Relaxed structures from a DFT study of Pt on Si's site at the 90° Shockley partial in Si (Fd-3m)

They can include metastable forms and reference structures, such as a clean host or a free molecule. Learned potentials proposed many of the starting structures, and made any amorphous part.

The defect in the dipole's cell (PtSi575), relaxed in r2SCAN:
576
Lattice="18.8433 -18.9121 -0.0004 21.0148 18.9121 -0.0003 0 0 15.3992" pbc="T T T"
Si 16.459 -12.987 0.048
Si 23.085 -12.988 0.049
Si 18.673 -12.199 0.042
Si 25.257 -12.151 0.042
Si 11.932 -9.847 0.031
Si 18.641 -9.839 0.001
Si 14.17 -9.046 0.001
Si 9.705 -5.788 0.048
Si 30.735 3.381 0.047
Si 30.724 5.796 0.035
Si 32.953 6.666 0.045
Si 26.26 9.043 0.002
Si 21.788 9.847 -0.001
Si 28.496 9.854 0.031
Si 15.166 12.174 0.041
Si 21.754 12.208 0.041
Si 17.341 13.002 0.044
Si 23.97 12.994 0.049
Si 21.008 -16.151 0.104
Si 16.559 -15.347 0.089
Si 7.475 -6.658 0.052
Si 9.695 -3.371 0.07
Si 31.805 -2.899 0.107
Si 5.066 -2.749 0.111
Si 35.363 2.76 0.098
Si 8.648 2.899 0.132
Si 4.341 3.57 0.105
Si 17.241 15.354 0.099
Si 23.87 15.355 0.094
Si 19.418 16.161 0.102
Si 37.945 -0.393 0.188
Si 2.48 0.403 0.194
Si 35.687 0.403 0.244
Si 4.737 -0.393 0.263
Si 31.468 -0.605 0.411
Si 9.09 0.62 0.535
Si 29.276 -0.432 1.273
Si 11.361 0.631 1.426
Si 15.749 -0.393 1.693
Si 13.149 -3.472 1.826
Si 19.907 -3.539 1.835
Si 26.448 -3.533 1.832
Si 15.45 -2.739 1.822
Si 22.147 -2.738 1.833
Si 22.483 -0.396 1.789
Si 18.014 0.395 1.758
Si 24.79 0.381 1.773
Si 18.292 2.744 1.817
Si 24.995 2.732 1.828
Si 11.777 2.913 1.786
Si 27.295 3.432 1.813
Si 20.53 3.546 1.83
Si 13.991 3.602 1.804
Si 14.052 5.941 1.845
Si 15.295 -9.838 1.93
Si 21.952 -9.836 1.923
Si 28.518 -9.791 1.871
Si 17.526 -9.053 1.92
Si 24.148 -9.022 1.914
Si 30.725 -6.76 1.866
Si 17.56 -6.689 1.879
Si 24.173 -6.674 1.877
Si 13.085 -5.853 1.881
Si 19.794 -5.899 1.873
Si 26.38 -5.884 1.859
Si 28.634 -2.712 1.887
Si 27.355 5.832 1.881
Si 20.635 5.906 1.868
Si 16.259 6.705 1.867
Si 22.87 6.693 1.877
Si 9.685 6.804 1.864
Si 16.28 9.049 1.909
Si 22.901 9.057 1.918
Si 11.896 9.83 1.868
Si 25.133 9.838 1.928
Si 18.477 9.853 1.918
Si 17.695 -16.141 2.023
Si 19.893 -15.347 2.02
Si 13.093 -13.019 1.976
Si 19.789 -12.99 1.973
Si 15.319 -12.209 1.966
Si 21.987 -12.193 1.967
Si 10.815 -9.027 1.957
Si 10.827 -6.621 1.961
Si 32.909 -5.972 1.971
Si 6.318 -5.889 1.982
Si 32.85 -3.64 2.045
Si 6.244 -3.516 2.022
Si 34.984 -2.757 2.035
Si 8.465 -2.649 2.031
Si 31.961 2.656 2.008
Si 5.439 2.769 2.04
Si 34.181 3.521 2.007
Si 7.567 3.663 2.044
Si 7.508 5.995 1.972
Si 29.603 6.622 1.953
Si 29.612 9.028 1.955
Si 18.44 12.208 1.963
Si 25.108 12.212 1.968
Si 20.638 13.001 1.971
Si 20.533 15.358 2.019
Si 22.73 16.15 2.026
Si 1.408 -0.401 2.112
Si 39.014 0.41 2.108
Si 34.62 -0.411 2.196
Si 5.805 0.422 2.212
Si 8.086 -0.311 2.394
Si 32.334 0.319 2.355
Pt 28.083 0.17 3.215
Si 12.377 -0.302 3.421
Si 14.671 0.409 3.592
Si 12.025 -2.645 3.743
Si 19.093 -0.401 3.686
Si 25.834 -0.437 3.742
Si 21.354 0.403 3.692
Si 28.438 2.498 3.679
Si 14.999 2.753 3.72
Si 21.62 2.755 3.75
Si 17.223 3.54 3.745
Si 10.774 3.761 3.737
Si 25.224 -9.821 3.843
Si 20.849 -9.054 3.843
Si 27.42 -9.043 3.797
Si 14.197 -6.667 3.81
Si 20.877 -6.699 3.804
Si 27.417 -6.721 3.783
Si 29.628 -6.026 3.779
Si 16.452 -5.901 3.799
Si 23.089 -5.901 3.8
Si 29.628 -3.715 3.763
Si 23.185 -3.552 3.767
Si 16.552 -3.537 3.753
Si 18.815 -2.751 3.754
Si 25.394 -2.758 3.759
Si 23.884 3.536 3.753
Si 17.326 5.896 3.786
Si 23.977 5.899 3.795
Si 10.779 6.067 3.776
Si 12.996 6.75 3.773
Si 19.541 6.697 3.796
Si 26.234 6.656 3.801
Si 26.26 9.043 3.846
Si 12.997 9.072 3.793
Si 19.572 9.056 3.837
Si 15.196 9.839 3.837
Si 21.788 9.847 3.847
Si 16.552 -15.35 3.939
Si 16.454 -12.991 3.897
Si 23.083 -12.991 3.898
Si 18.669 -12.204 3.892
Si 25.255 -12.156 3.89
Si 11.93 -9.853 3.881
Si 18.635 -9.845 3.85
Si 14.168 -9.049 3.85
Si 7.475 -6.66 3.901
Si 9.705 -5.789 3.897
Si 9.696 -3.372 3.92
Si 35.354 2.757 3.95
Si 30.722 3.364 3.893
Si 30.719 5.785 3.887
Si 32.949 6.659 3.895
Si 28.496 9.852 3.879
Si 15.164 12.173 3.886
Si 21.754 12.208 3.889
Si 17.339 13.002 3.893
Si 23.97 12.994 3.897
Si 17.24 15.354 3.948
Si 23.87 15.355 3.943
Si 21.007 -16.152 3.953
Si 31.753 -2.86 3.975
Si 5.066 -2.749 3.96
Si 37.94 -0.394 4.039
Si 2.479 0.402 4.044
Si 8.648 2.899 3.981
Si 4.34 3.568 3.954
Si 19.417 16.161 3.951
Si 4.738 -0.393 4.112
Si 35.68 0.402 4.099
Si 31.223 -0.585 4.312
Si 9.092 0.62 4.385
Si 28.901 -0.592 5.229
Si 11.363 0.631 5.275
Si 15.747 -0.392 5.542
Si 22.388 -0.395 5.629
Si 18.012 0.395 5.605
Si 24.637 0.385 5.582
Si 11.777 2.913 5.636
Si 27.303 3.41 5.613
Si 28.518 -9.793 5.719
Si 30.729 -6.774 5.71
Si 17.555 -6.693 5.73
Si 24.155 -6.704 5.729
Si 13.084 -5.854 5.731
Si 19.787 -5.904 5.724
Si 26.361 -5.944 5.714
Si 26.412 -3.612 5.677
Si 13.148 -3.472 5.676
Si 19.891 -3.545 5.687
Si 28.615 -2.894 5.673
Si 15.449 -2.739 5.672
Si 22.123 -2.743 5.683
Si 18.289 2.744 5.666
Si 24.984 2.727 5.669
Si 20.527 3.546 5.676
Si 13.992 3.602 5.653
Si 27.35 5.815 5.704
Si 14.052 5.941 5.693
Si 20.634 5.906 5.716
Si 16.259 6.705 5.715
Si 22.868 6.694 5.723
Si 9.685 6.802 5.713
Si 11.899 9.82 5.717
Si 13.089 -13.019 5.827
Si 19.784 -12.996 5.823
Si 15.316 -12.211 5.816
Si 21.982 -12.202 5.817
Si 15.292 -9.84 5.78
Si 21.942 -9.849 5.773
Si 17.523 -9.056 5.77
Si 10.813 -9.03 5.806
Si 24.138 -9.045 5.765
Si 10.826 -6.623 5.81
Si 32.908 -5.971 5.812
Si 6.319 -5.889 5.831
Si 7.508 5.994 5.821
Si 29.596 6.615 5.798
Si 16.28 9.049 5.756
Si 29.609 9.024 5.804
Si 22.9 9.058 5.766
Si 25.133 9.839 5.774
Si 18.477 9.853 5.766
Si 18.44 12.207 5.811
Si 25.108 12.212 5.815
Si 20.638 13.001 5.819
Si 17.693 -16.144 5.872
Si 19.89 -15.351 5.87
Si 32.845 -3.637 5.879
Si 6.245 -3.516 5.871
Si 34.98 -2.76 5.879
Si 8.466 -2.649 5.881
Si 31.95 2.662 5.857
Si 5.439 2.769 5.889
Si 34.175 3.521 5.861
Si 7.568 3.662 5.894
Si 20.533 15.357 5.867
Si 22.731 16.15 5.875
Si 1.408 -0.402 5.961
Si 34.578 -0.419 6.025
Si 39.013 0.408 5.956
Si 5.807 0.421 6.06
Si 8.088 -0.311 6.244
Si 32.273 0.313 6.184
Si 12.377 -0.302 7.271
Si 27.989 0.314 7.265
Si 14.671 0.411 7.444
Si 19.072 -0.4 7.546
Si 25.712 -0.406 7.479
Si 27.424 -6.737 7.638
Si 29.64 -6.051 7.63
Si 16.449 -5.902 7.65
Si 23.091 -5.893 7.648
Si 29.645 -3.745 7.607
Si 16.547 -3.538 7.606
Si 23.19 -3.538 7.61
Si 18.807 -2.751 7.607
Si 25.41 -2.751 7.591
Si 12.025 -2.644 7.593
Si 21.322 0.408 7.553
Si 28.389 2.65 7.575
Si 14.998 2.756 7.572
Si 21.612 2.757 7.599
Si 17.223 3.539 7.594
Si 23.877 3.541 7.594
Si 10.774 3.761 7.587
Si 17.325 5.896 7.635
Si 23.974 5.903 7.643
Si 10.779 6.066 7.627
Si 12.997 6.747 7.624
Si 19.541 6.697 7.645
Si 26.234 6.653 7.637
Si 12.998 9.068 7.644
Si 16.454 -12.991 7.747
Si 23.082 -12.993 7.748
Si 18.669 -12.204 7.741
Si 25.255 -12.16 7.741
Si 11.928 -9.851 7.731
Si 18.635 -9.844 7.701
Si 25.224 -9.827 7.694
Si 20.85 -9.052 7.693
Si 27.422 -9.055 7.651
Si 14.167 -9.049 7.7
Si 7.475 -6.659 7.75
Si 14.195 -6.668 7.661
Si 20.878 -6.694 7.654
Si 9.705 -5.789 7.747
Si 30.716 5.79 7.738
Si 32.947 6.661 7.746
Si 26.259 9.041 7.688
Si 19.571 9.056 7.686
Si 15.197 9.839 7.685
Si 21.787 9.847 7.695
Si 28.495 9.852 7.727
Si 15.164 12.173 7.73
Si 21.754 12.208 7.738
Si 17.339 13.002 7.741
Si 23.97 12.994 7.745
Si 21.007 -16.154 7.802
Si 16.553 -15.351 7.788
Si 9.695 -3.372 7.769
Si 31.773 -2.884 7.824
Si 5.067 -2.75 7.809
Si 35.355 2.757 7.796
Si 8.649 2.898 7.831
Si 30.723 3.374 7.752
Si 4.34 3.566 7.804
Si 17.239 15.354 7.794
Si 23.871 15.355 7.791
Si 19.416 16.16 7.797
Si 37.929 -0.396 7.877
Si 2.484 0.401 7.89
Si 35.661 0.397 7.927
Si 4.74 -0.394 7.96
Si 31.318 -0.605 8.202
Si 9.092 0.62 8.236
Si 29.052 -0.623 9.088
Si 11.363 0.631 9.127
Si 15.742 -0.392 9.397
Si 24.659 0.407 9.424
Si 26.428 -3.59 9.518
Si 13.148 -3.471 9.527
Si 19.896 -3.542 9.536
Si 28.641 -2.896 9.502
Si 15.447 -2.738 9.524
Si 22.13 -2.737 9.53
Si 22.402 -0.387 9.47
Si 18.003 0.397 9.464
Si 18.288 2.746 9.517
Si 24.972 2.751 9.52
Si 11.777 2.914 9.487
Si 20.525 3.549 9.528
Si 27.272 3.488 9.506
Si 13.991 3.605 9.507
Si 14.05 5.946 9.549
Si 15.294 -9.838 9.63
Si 21.946 -9.845 9.622
Si 28.52 -9.799 9.574
Si 17.525 -9.054 9.62
Si 24.141 -9.039 9.614
Si 30.736 -6.782 9.567
Si 17.557 -6.691 9.58
Si 24.162 -6.696 9.575
Si 13.084 -5.852 9.581
Si 19.789 -5.901 9.574
Si 26.367 -5.927 9.556
Si 20.633 5.908 9.566
Si 27.338 5.865 9.569
Si 16.26 6.704 9.566
Si 22.867 6.697 9.573
Si 9.686 6.798 9.566
Si 16.28 9.047 9.605
Si 22.899 9.06 9.615
Si 11.902 9.814 9.571
Si 25.132 9.839 9.62
Si 18.478 9.851 9.617
Si 17.695 -16.143 9.719
Si 19.892 -15.35 9.718
Si 13.092 -13.016 9.676
Si 19.786 -12.994 9.672
Si 15.319 -12.208 9.666
Si 21.983 -12.199 9.666
Si 10.814 -9.025 9.657
Si 10.827 -6.62 9.661
Si 32.917 -5.982 9.664
Si 6.318 -5.889 9.681
Si 32.86 -3.651 9.731
Si 6.244 -3.516 9.721
Si 34.989 -2.759 9.73
Si 8.465 -2.649 9.731
Si 31.961 2.661 9.709
Si 5.438 2.767 9.74
Si 34.182 3.525 9.709
Si 7.567 3.66 9.744
Si 7.508 5.992 9.673
Si 29.597 6.629 9.651
Si 29.61 9.033 9.654
Si 18.44 12.206 9.66
Si 25.107 12.212 9.663
Si 20.639 12.999 9.669
Si 20.534 15.355 9.714
Si 22.731 16.148 9.723
Si 1.41 -0.403 9.803
Si 39.016 0.408 9.791
Si 34.619 -0.412 9.888
Si 5.805 0.42 9.911
Si 8.086 -0.311 10.094
Si 32.339 0.323 10.053
Si 12.377 -0.301 11.124
Si 28.042 0.327 11.068
Si 25.756 -0.394 11.308
Si 14.672 0.41 11.299
Si 25.425 -2.737 11.433
Si 12.025 -2.644 11.444
Si 19.085 -0.398 11.395
Si 21.341 0.409 11.404
Si 28.401 2.663 11.416
Si 14.999 2.754 11.422
Si 17.224 3.54 11.447
Si 10.774 3.761 11.439
Si 25.225 -9.824 11.543
Si 20.854 -9.047 11.542
Si 27.421 -9.047 11.499
Si 14.198 -6.665 11.511
Si 20.884 -6.689 11.503
Si 27.424 -6.727 11.484
Si 29.641 -6.043 11.482
Si 16.452 -5.899 11.5
Si 23.099 -5.885 11.494
Si 29.653 -3.74 11.451
Si 16.552 -3.536 11.455
Si 23.203 -3.529 11.456
Si 18.814 -2.749 11.457
Si 21.611 2.76 11.451
Si 23.872 3.548 11.452
Si 17.326 5.898 11.488
Si 23.972 5.91 11.495
Si 10.779 6.067 11.48
Si 19.543 6.696 11.498
Si 26.224 6.682 11.498
Si 12.994 6.756 11.481
Si 12.994 9.081 11.508
Si 19.572 9.055 11.538
Si 26.255 9.059 11.544
Si 15.199 9.833 11.536
Si 21.788 9.846 11.548
Si 16.56 -15.346 11.637
Si 16.459 -12.986 11.596
Si 23.083 -12.992 11.598
Si 18.674 -12.2 11.591
Si 25.255 -12.158 11.591
Si 11.931 -9.847 11.581
Si 18.639 -9.84 11.55
Si 14.17 -9.046 11.55
Si 7.475 -6.656 11.601
Si 9.705 -5.786 11.597
Si 9.695 -3.37 11.62
Si 35.365 2.762 11.645
Si 30.732 3.385 11.597
Si 30.721 5.8 11.587
Si 32.952 6.667 11.595
Si 28.495 9.858 11.579
Si 15.17 12.163 11.582
Si 21.753 12.207 11.589
Si 17.343 12.999 11.592
Si 23.97 12.991 11.597
Si 17.247 15.351 11.643
Si 23.87 15.353 11.642
Si 19.422 16.159 11.647
Si 21.007 -16.153 11.652
Si 31.785 -2.889 11.668
Si 5.065 -2.75 11.659
Si 37.961 -0.393 11.725
Si 2.476 0.401 11.74
Si 8.648 2.899 11.682
Si 4.34 3.567 11.654
Si 4.735 -0.394 11.81
Si 35.714 0.408 11.773
Si 31.346 -0.607 12.039
Si 9.09 0.62 12.086
Si 29.074 -0.601 12.901
Si 11.36 0.631 12.977
Si 15.754 -0.393 13.25
Si 28.649 -2.866 13.343
Si 22.433 -0.384 13.318
Si 18.022 0.395 13.319
Si 24.7 0.407 13.27
Si 11.777 2.912 13.337
Si 27.278 3.498 13.345
Si 28.518 -9.788 13.425
Si 17.562 -6.687 13.429
Si 24.167 -6.688 13.424
Si 30.721 -6.741 13.44
Si 13.085 -5.851 13.431
Si 19.795 -5.897 13.423
Si 26.372 -5.915 13.403
Si 26.439 -3.576 13.364
Si 13.15 -3.47 13.377
Si 19.906 -3.538 13.385
Si 15.451 -2.738 13.374
Si 22.144 -2.732 13.379
Si 18.291 2.745 13.37
Si 24.982 2.753 13.368
Si 20.529 3.545 13.384
Si 13.991 3.602 13.355
Si 14.052 5.942 13.397
Si 20.635 5.905 13.42
Si 27.34 5.872 13.414
Si 16.26 6.706 13.418
Si 22.87 6.693 13.43
Si 9.686 6.806 13.416
Si 11.892 9.844 13.434
Si 13.098 -13.009 13.525
Si 19.788 -12.992 13.523
Si 15.324 -12.204 13.515
Si 21.985 -12.196 13.516
Si 15.297 -9.834 13.48
Si 21.948 -9.841 13.472
Si 17.529 -9.05 13.47
Si 10.816 -9.023 13.507
Si 24.144 -9.033 13.463
Si 10.828 -6.619 13.51
Si 32.92 -5.989 13.512
Si 6.318 -5.888 13.532
Si 7.508 5.996 13.523
Si 29.6 6.631 13.501
Si 29.612 9.035 13.504
Si 16.281 9.05 13.459
Si 22.9 9.057 13.469
Si 25.133 9.839 13.48
Si 18.478 9.853 13.468
Si 18.441 12.207 13.512
Si 25.107 12.212 13.519
Si 20.639 13.001 13.521
Si 17.697 -16.142 13.571
Si 19.894 -15.348 13.569
Si 32.87 -3.666 13.573
Si 6.244 -3.515 13.572
Si 34.995 -2.761 13.576
Si 8.464 -2.648 13.581
Si 31.972 2.674 13.554
Si 5.438 2.769 13.59
Si 34.191 3.533 13.558
Si 7.567 3.663 13.594
Si 20.533 15.357 13.568
Si 22.731 16.149 13.575
Si 1.41 -0.402 13.661
Si 34.664 -0.409 13.715
Si 39.016 0.409 13.654
Si 5.803 0.421 13.76
Si 8.084 -0.31 13.944
Si 32.41 0.343 13.852
Si 28.078 0.343 14.874
Si 12.376 -0.302 14.971
Si 14.67 0.409 15.144
Si 25.797 -0.39 15.168
Si 28.404 2.674 15.249
Si 27.423 -6.708 15.338
Si 16.454 -5.899 15.349
Si 23.104 -5.88 15.344
Si 29.626 -3.631 15.343
Si 16.556 -3.535 15.304
Si 23.214 -3.523 15.307
Si 18.82 -2.749 15.306
Si 25.438 -2.728 15.283
Si 12.025 -2.644 15.293
Si 19.112 -0.4 15.251
Si 21.383 0.401 15.266
Si 14.999 2.754 15.271
Si 21.622 2.754 15.304
Si 17.223 3.54 15.296
Si 23.885 3.532 15.31
Si 10.773 3.761 15.287
Si 17.326 5.897 15.337
Si 23.979 5.897 15.35
Si 10.779 6.067 15.327
Si 19.542 6.697 15.348
Si 12.996 6.75 15.325
Si 12.997 9.073 15.348
Si 25.228 -9.815 15.394
Si 20.856 -9.044 15.392
Si 27.423 -9.032 15.351
Si 14.199 -6.664 15.36
Si 20.889 -6.686 15.353
Si 29.62 -5.967 15.357
Si 26.236 6.656 15.359
Si 19.572 9.056 15.388
Si 15.197 9.84 15.39
